DFT results

When an O atom (bonded to 2 In and 2 Zn; 3.17 Å from the defect) at an O vacancy holding two H (charge 0; as two H on metals; the missing O was bonded to 3 In and 1 Zn; nearest metals Zn at 1.9 Å, In at 2.2 Å, In at 2.2 Å, In at 2.3 Å and Zn at 3.0 Å) in amorphous InGaZnO4 is calculated with r2SCAN (remark: such values missed their lab check; a learned potential made the glass), the ¹⁷O NMR quadrupolar coupling parameter C_Q is -2.78 MHz and the EFG tensor asymmetry is 0.55.